Calculated properties

TaIrSe$_{4}$ in Pmn2$_{1}$, #31
functional: r2SCAN+rVV10
gap slope with pressure: -45.5 meV/GPa
calculated gap slope with log volume: 1.56 eV
calculated least direct gap slope with log volume: 0.90 eV
hydrostatic bulk modulus: 34.3 GPa

YAlO$_{2}$S in P4mm, #99
functional: DFT-r2SCAN
gap slope with pressure: 46.8 meV/GPa
calculated gap slope with log volume: -5.88 eV
calculated least direct gap slope with log volume: -5.88 eV
hydrostatic bulk modulus: 126 GPa

BaSiS3 in C2/c
functional: r2SCAN+rVV10
gap slope with pressure: -1.7 meV/GPa
calculated gap slope with log volume: 0.06 eV
calculated least direct gap slope with log volume: -0.45 eV
hydrostatic bulk modulus: 33.1 GPa

Mn$_{3}$Cr(PO$_{4}$)$_{6}$ in R3, #146
functional: r2SCAN+U
gap slope with pressure: 15.6 meV/GPa
calculated gap slope with log volume: -1.17 eV
calculated least direct gap slope with log volume: -1.22 eV
log moment slope with log volume: 0.38
hydrostatic bulk modulus: 74.9 GPa